First-principles data

With PBEsol at r2SCAN's lattice, we obtain for a complex of hydrogen at an interstitial site and a substitutional beryllium impurity in diamond (carbon) (charge 0, Cs symmetry) (remark: may depend on the cell's size and k-points) a H–C bond length at the defect of 1.139 angstrom and a Be–H bond length at the defect of 1.244 angstrom.

With RPBE at r2SCAN's lattice, we obtain for a complex of hydrogen at an interstitial site and carbon incorporated on the oxygen sublattice in polar orthorhombic hafnium dioxide (Pca21) (charge +1, at a 3-fold site of O, C1 symmetry) a H–C bond length at the defect of 1.095 angstrom.